Computed values

Q: What does PBEsol give for RbSnH (P21/m) (in the KSnH lattice)?
A: The wavenumber of the lowest-lying optical phonon at the Brillouin zone centre (negative if imaginary) is 65.10 cm-1.

Q: What does PBEsol give for Ta5NbC3 (P3m1)?
A: The C33 is 509.1 GPa, the C44 is 129.1 GPa, the Voigt-Reuss-Hill Poisson ratio ν_VRH is 0.270, the isotropic aggregate V_P is 5.724 km/s, the transverse acoustic velocity v_T in polycrystalline form is 3.212 km/s and the Debye temperature from elastic wave velocities is 445.3 K.

Task: estimate the DD-r2SCANH result for wurtzite MgSe.
Answer: calculated band gap E_g 4.51 eV
Experiment gives MgSe (zinc blende, F-43m) a band gap of 4.05 eV (300 K).

Q: What does r²SCAN give for Ta2Co (I4/mcm) (-2% equibiaxial strain in (110))?
A: The out-of-plane strain ε_⊥ for the (110) orientation is 2.264 %.

Q: What does r²SCAN give for MgGe2S2Se (I4/mmm)?
A: The harmonic average of the effective mass of holes over crystal directions is 0.103 mₑ and the median energy of optical transitions is 2.470 eV.

Q: What does r²SCAN give for Mg5Se2STe2 (Cm)?
A: The ρ_calc is 3.335 g/cm^3, the mean nearest-neighbour (NN) spacing is 2.573 Å, the a is 22.55 Å, the length of lattice vector b is 4.310 Å, the unit-cell edge length c is 6.026 Å and the lattice angle β of the conventional cell is 105.5 °.

Task: estimate the r²SCAN result for B3 BeS (-2% equibiaxial strain in (110)).
Answer: ρ_calc 2.431 g/cm^3, mean nearest-neighbour (NN) spacing 2.077 Å, distance from sulfur to the closest atom in its first coordination shell 2.077 Å, first-shell S bond distance (max.) 2.101 Å and out-of-plane strain ε_⊥ for the (110) orientation 1.002 %
Experiment gives unstrained BeS (ZnS type, F-43m) a density of 2.36 g/cm³.

Task: estimate the HSE06 result for TlCoCl3 (P63/mmc).
Answer: largest local magnetic moment (spin contribution) 2.706 μB

Task: estimate the PBEsol result for K4IBrCl2F4 (Amm2) (-1.5% biaxial strain in the (001) plane).
Answer: calculated band gap E_g 1.83 eV

Q: What does DD-r2SCANH give for Sr3Zn3BiAs2H3 (R3) (pressurized to 7.5 GPa)?
A: The calculated band gap E_g is 1.95 eV.

Task: estimate the PBEsol result for Zr4TiCu (P4/mmm) (remark: without LO-TO splitting).
Answer: highest-frequency Γ mode without LO–TO splitting 215 cm-1

Q: What does HSE06 give for YWO4 (Cmmm) (-2% equibiaxial strain in (001))?
A: The calculated band gap E_g is 0.00 eV.